First-principles data

When Nb3SIBr6 (P3m1) is calculated with r²SCAN+rVV10, the density of states effective mass for electrons is 7.4 m₀, the Nc at 300 K is 5.1e+20 cm^-3, the ΔE to next CB is 0.67 eV, the effective mass of holes is 6.8 m₀, the density of states effective mass of holes is 13 m₀ and the effective density of states for holes at T = 300 K is 1.2e+21 cm^-3.

When CrMnNi2 (I-4m2) is calculated with r2SCAN meta-GGA, the formation energy from the elements is -0.07 eV per atom.

We ran r²SCAN+rVV10 on Cs3AuI2 (Immm) and found that its density of states effective mass for electrons is 1.3 m₀, its Nc at 300 K is 3.8e+19 cm^-3, its ΔE to next CB is 0.32 eV, its effective mass of holes is 2.7 m₀, its density of states effective mass of holes is 4.9 m₀ and its effective density of states for holes at T = 300 K is 2.7e+20 cm^-3.

We ran r2SCAN meta-GGA on RhPt3Zn4 (P4/mmm) and found that its ε″ (interband, 3 eV) is 12 and its ε″ (interband, 5 eV) is 5.5.

When Ir3Pt (P4/mmm) is calculated with r2SCAN meta-GGA, the real relative permittivity (n² − k²) at 633 nm is -25 and the imaginary dielectric function ε2(633 nm) is 31.

We ran r2SCAN meta-GGA on NbO(PO4) (Pna2_1) and found that its Nb 4d PDOS per atom integrated over occupied states is 2.5, its band center ε_4d − E_VBM of occupied Nb states is -4.09 eV, its P 3p PDOS per atom integrated over occupied states is 1.0, its band center ε_3p − E_VBM of occupied P states is -5.26 eV, its O 2p PDOS per atom integrated over occupied states is 4.9 and its band center ε_2p − E_VBM of occupied O states is -2.80 eV.

We ran r²SCAN+rVV10 on BaAlBrCl4 (C2/m) and found that its electron effective mass is 0.54 m₀.

We ran r²SCAN+rVV10 on Na3CePa2Te6 (C2/m) and found that its average volume of sodium atoms by Bader partitioning is 10.0 Å3, its average volume of cerium atoms by Bader partitioning is 23.1 Å3, its average volume of protactinium atoms by Bader partitioning is 24.5 Å3 and its average volume of tellurium atoms by Bader partitioning is 47.5 Å3.